r2SCAN+rVV10 predicts that the (10-13) surface of SrPtAs (space group P63/mmc) has a vacuum work function of 3.29 eV.

r2SCAN+rVV10 gives a (11-20)-oriented surface of ordered Hg0.2Cd0.8Se (space group R3m) an ionisation energy of 5.82 eV.

DFT-r2SCAN predicts that Zr2Cd3 (space group I4/mmm) (spin-orbit: if heavy) has a logarithmic average phonon frequency ω_log of 9.3 meV, a r2SCAN London penetration depth λL in the clean limit, including any SOC correction of 52 nm, a ξ0 (clean limit, r2SCAN + any SOC correction) of 211 nm, a relative spread of the superconducting gap over the Fermi surface (r2SCAN, with any SOC correction) of 90 % and a r2SCAN λ⟨ω²⟩ with spin-orbit correction where applied of 131 meV².

Meep, on PBEsol gives La2PtCu3 (space group Imm2) (gap: HSE06, wavelength: 193, period: 100, width: 30, height: 150) a polarization extinction ratio (PER) of the wire grid at 193 nm of 11.7 dB and a wire grid polarizer transmission (193 nm) of 25 %.

DFT-HSE06 gives La2SnSe (space group I41/amd) an E_f of -1.57 eV per atom.

r2SCAN, with independent particles gives HfTi2N (space group Cmmm) an imaginary refractive index k of the film at 365 nm of 2.21 and an index of refraction of the film at 365 nm of 2.23.

harmonic phonons in HSE06 (with PBEsol+U's Born charges) predicts that vanadium dioxide (VO2) (space group C2) (element: V) has a wavenumber of the lowest-lying q = 0 optical phonon at the HSE06 level (negative for an unstable mode) of 155 cm-1, a HSE06 highest zone-center phonon frequency without the non-analytical correction of 967 cm-1, a lowest phonon frequency at cell-doubling wavevectors (HSE06, negative if imaginary) of 70 cm-1, a minimum phonon frequency ω_min from the HSE06 hybrid functional (negative if imaginary, otherwise 0) of 0 cm-1, a maximum phonon frequency (HSE06) of 1059 cm-1 and an average vibrational frequency calculated with the HSE06 hybrid functional of 420 cm-1. Experimentally, VO2 (low-temperature phase, P21/c) has a highest zone-centre phonon of 710 cm⁻¹ (infrared-active, E perpendicular to a_m, infrared spectroscopy).

r2SCAN+rVV10 predicts that Ag2SnSeS2 (space group Cmc21) has an εs of 11.6.

DFT-r2SCAN gives a (112)-oriented surface of MnPd2Ag (space group I4/mmm) a vacuum work function of 4.52 eV.

DFT-r2SCAN predicts that Ti3MoNi (space group Cmcm) has a density of 6.66 g/cm³, an energy relative to competing phases of 16 meV atom⁻¹, a cohesive energy per atom of 5.07 eV per atom and a total density of states (TDOS) at EF of 0.82 per eV per atom.

DFT-r2SCAN predicts that BaPt(BO3)2 (space group R-3) has a volume of 12.5 Å³ per atom.

r2SCAN+DMFT at 600 K with a fixed double counting, paramagnetic, with an assumed rate for phonons gives Mn3Pt (space group P63/mmc) a ρ_DMFT(600 K) of 137 μΩ cm and a DMFT Seebeck coefficient at 600 K of -3.6 μV K⁻¹.

r2SCAN+rVV10 gives W2N (space group P63/mmc) (remark: without scattering by electrons; metallic, and in good metals electrons carry most of the heat; the lattice part leaves out scattering by electrons, so may be too high) an electronic thermal conductivity at room temperature from the Wiedemann–Franz law (r2SCAN) of 33.00 W/m-K, an a-axis lattice thermal conductivity at room temperature (r2SCAN, phonon BTE) of 169.25 W/m-K, a lattice thermal conductivity along the b axis at room temperature (BTE, r2SCAN) of 169.25 W/m-K, a phonon thermal conductivity along the c axis at room temperature from r2SCAN Boltzmann transport calculations of 48.64 W/m-K, a direction-averaged phonon thermal conductivity of the isotopically pure crystal at room temperature from the Boltzmann transport equation with r2SCAN of 179.18 W/m-K and a phonon thermal conductivity κph in the direction where it is highest, from the Boltzmann equation with r2SCAN at room temperature of 169.25 W/m-K.

r2SCANh predicts that Sc2(SeO3)2(SeO4) (space group P21/c) has an E_f of -1.85 eV per atom.

DFT-HSE06 predicts that Ca2ZnN2 (space group I4/mmm) has a magnetic moment of 0.00 μB per atom.

DFT-r2SCAN predicts that HfTi2C3 (space group P-3m1) has a K0 of 253 GPa.